At the PBEsol level, LiN3 (space group R-3m) shows a CBM effective mass of 1.64 m0.
According to r2SCAN, Zn2SrP2 (space group P-3m1) has a CBM effective mass of 0.33 m0.
At the r2SCAN+D3(BJ)-ATM level, Ga4InAs5 (space group Imm2) shows a CBM effective mass of 0.04 m0.
At the r2SCAN+D3(BJ)-ATM level, Lu3O4Br (space group P4/mmm) shows a CBM effective mass of 0.37 m0.
According to PBEsol, Ga2CaSb2O7 (space group R32) has a CBM effective mass of 0.91 m0.
According to r2SCAN-L, AgAsO3 (space group C2/m) has a CBM effective mass of 0.26 m0.
According to LAK, CaCu2GeSe4 (space group I-42m) has a CBM effective mass of 0.22 m0.
At the r2SCAN level, Zn2ZrO4 (space group Pbam) shows a CBM effective mass of 0.37 m0.
According to HISS, Pt4Se3S (space group I-42m) (remark: doubtful) has a CBM effective mass of 0.90 m0.
At the r2SCAN level, InMgLiO3 (space group Imm2) shows a CBM effective mass of 0.33 m0.
At the PBEsol level, Sn2CdO5 (space group Cmcm) shows a CBM effective mass of 0.18 m0.
At the TM level, Pb5S4Te (space group P3m1) shows a CBM effective mass of 0.78 m0.